Computed values

r²SCAN+rVV10 run on Ir(111), with a quarter layer of O in fcc hollows (2×2), band of the bend of CH bonded to two C and Ir (mixed with the C-C stretch of CH bonded to two C and Ir; the 2nd highest in wavenumber of 6 such; one mode per cell) at the reacting site after the step RuCp2 → Ru(C5H5)* + C5H5*, 1.0 nm² cell (remark: the product may have lower forms) finished: participation of the named motion in the band = 54 %
r2SCAN meta-GGA run on amorphous In-Ga-Zn-O (In:Ga:Zn = 2:1:3), Zn atom (bonded to 4 O; to 5 O without the defect; 3.71 Å from the defect) at an O vacancy with one H 3.7 Å away (charge +1; as H on metal; the missing O was bonded to 3 In and 2 Zn; the metals nearest to the vacant site are Zn at 2.2 Å, In at 2.2 Å, In at 2.3 Å, In at 2.5 Å and Zn at 2.5 Å) (remark: such values missed their lab check; a learned potential made the glass; the sign means little, as η is near 1) finished: ⁶⁷Zn NMR quadrupolar coupling parameter C_Q = -34.6 MHz, EFG asymmetry parameter η = 0.95
r²SCAN molecular dynamics run on hydroxylated monoclinic HfO2(-111), with 2.3 terminal OH, 2.3 bridging OH and 2.3 H2O per nm², recoil ejection of OH from the surface, kick along the outward normal to the group OH as a whole, which has 1 O-Hf bond to the surface and whose O lies 0.56 Å below the highest atom, 1.31 nm² cell at 0 K, one trajectory after a recoil of 8.088 eV (remark: the fragment may still share charge with the slab where its flight was stopped) finished: force pulling the OH fragment back toward the surface at 5.74 fs = 2.53 eV/Å, force pulling the OH fragment back toward the surface at 11.95 fs = 2.21 eV/Å, force pulling the OH fragment back toward the surface at 17.64 fs = 1.67 eV/Å, force pulling the OH fragment back toward the surface at 25 fs = 1.35 eV/Å, force pulling the OH fragment back toward the surface at 32.88 fs = 1.27 eV/Å, force pulling the OH fragment back toward the surface at 41.33 fs = 1.08 eV/Å
rev-vdW-DF2 run on a-Si3N4 surface (4.3 NH2 nm⁻², 4.3 NH nm⁻²), band of the N-H stretch of NH bonded to Hf and Si (one mode per cell) at the reacting site after the step N-H* + HfCl4 → N-HfCl3* + HCl, lateral cell size 1.2 nm² (remark: such values missed their lab check in r2SCAN+rVV10; one small patch, and a learned potential made the glass; the product may have lower forms) finished: harmonic wavenumber = 3431 cm⁻¹
r2SCAN meta-GGA run on copper-doped CdTe (F-43m) with a dopant concentration of 9.0×10²⁰ atoms/cm³ (6.25% of the cadmium replaced), periodically arranged neutral impurities, cell dimensions from r2SCAN+rVV10 for the undoped crystal, no spin-orbit interaction (remark: not checked against measurements) finished: E_V(doped) − E_V(undoped) with the host cores aligned = 0.182 eV, Bloch character retained by the valence band edge = 86 %, Cu character of the VBM = 16 %, dopant-induced CB edge shift (host-core reference) = 0.041 eV, unfolded spectral weight of the conduction band minimum = 100 %, Cu character at the bottom of the conduction band = 2.0 %
r²SCAN molecular dynamics run on α-quartz SiO2(0001) with 9.7 geminal silanols per nm², after adding 2.8 HCl per nm², one impact of a neutral 25 eV Ar atom, incident along the normal, on a line that passes 1.88 Å from Cl 2.1 Å above the top and 0.48 Å from H 0.6 Å above the top, slab at 0 K (remark: one trajectory, not a mean) finished: max. Ar depth relative to the highest host atom (positive below, negative above) = -0.06 Å, closest approach d_min of the incident particle to any Cl atom = 2.13 Å, closest approach d_min of the incident particle to any H atom = 1.82 Å, closest approach d_min of the incident particle to any O atom = 1.74 Å, closest approach d_min of the incident particle to any Si atom = 2.88 Å
r²SCAN on HSE06 geometries run on wurtzite gallium mononitride, cadmium–indium complex (Cd_Ga–In_Ga), charge +1, spin 1, about C1 symmetry, nucleus: Ga with 4 N at 1.93 to 1.96 Å, 1.96 Å from the atom with the most spin (remark: the isotropic part lacks core polarization; in a test radical the isotropic part was over 25% off the all-electron value) finished: isotropic hyperfine parameter a(⁶⁹Ga) = -38.5 MHz, anisotropic part (A∥ − a_iso)/2 of the ⁶⁹Ga hyperfine interaction = 0.87 MHz
r²SCAN+rVV10 run on TiN(111) with the next N layer sites fully taken by O and one third of the O capped with H, band of the symmetric Si-C stretch of CH3 bonded to Si (one mode per cell) at the reacting site after the step O-H* + SiMe3(NMe2) → O-SiMe3* + HNMe2, lateral cell size 0.9 nm² (remark: an idealized termination; the product may have lower forms) finished: average length of the stretching bonds = 1.861 Å, k_∥ (Cartesian, interatomic, along the bond) = 14.9 eV/Å²
r²SCAN on HSE06 geometries run on rutile titanium(IV) oxide (P42/mnm, #136), substitutional technetium impurity at the titanium site (Tc_Ti), charge -2, spin 3/2, about Cs symmetry, nucleus: O with 2 Ti at 1.87 to 2.01 Å and 1 Tc at 1.97 Å, 1.97 Å from the atom with the most spin (remark: this charge is never the stable one) finished: ¹⁷O quadrupolar coupling constant C_Q = -2.09 MHz, integrated spin magnetization in the atom's Voronoi volume = 0.079 electrons
r2SCAN meta-GGA run on O vacancy with added H near the interface of SiO2 on the polar faces of 4H-SiC (model 3), in a-SiO2 0.8 Å from interface 1, the Si-face 4H-SiC(0001)/a-SiO2 interface (remark: one site in one model; not checked against measurements) finished: reaction energy of defect passivation against molecular H2, with the Fermi level half the band gap above the 4H-SiC valence band edge (positive if endothermic, negative if exothermic) = 0.74 eV
PBE0-D3(BJ) on r²SCAN+rVV10 geometries run on amorphous-phase GeO2, reaction Ge-O + HBr → Ge-Br + H-O of one molecule with one Ge-O bond, one bond selected for low E_TS, r = 1.75 Å, CN(attacked Ge) = 4 O, CN(leaving O) = 2 Ge, θ(Ge–O–Ge) = 127° (remark: barely checked against measurements; a learned potential made the glass; probably about 0.2 eV too low, to judge by coupled cluster on molecules; the highest of 2 saddles) finished: energy of the activated complex relative to the free gas and the bare glass = 0.01 eV, energy barrier relative to the most stable pre-reaction complex at the bond = 0.52 eV
r²SCAN on r²SCAN+rVV10 geometries run on bare (111) surface of cubic bixbyite Y2O3, surface Y atom (bonded to 5 O, and to 2 O of the adsorbate; 1.1 Å below the adsorbate-free surface's top heavy atom) beside reacted acetylacetone (enol) (split into C5H7O2 (on Y) and H (on O)), adsorbed at an areal density of 0.52/nm² (remark: other products may be lower) finished: ground-state q_Bader(Y) = 2.24 e, final-state partial charge on Y from Bader analysis, including the charge of the core hole = 2.56 e